At the DFT (r2SCAN) level, a random alloy of Mn0.25Sc0.75Pd [Pm-3m] shows an average Mn–Pd bond length of 2.82 Å and an average Sc–Pd bond length of 2.81 Å.

At the r2SCAN+rVV10 level, a randomly mixed alloy of Al0.889Ga0.111Sb [No. 216] shows an average Ga–Sb bond length of 2.65 Å and an average Al–Sb bond length of 2.67 Å.

At the DFT (r2SCAN) level, a randomly mixed alloy of CuSc0.1In0.9O2 [No. 166] shows an average In–O bond length of 2.18 Å and an average Sc–O bond length of 2.13 Å.

According to DFT (r2SCAN), a random alloy of ZnAlGaO4 [Fd-3m] has an average Al–O bond length of 1.92 Å and an average Ga–O bond length of 1.98 Å.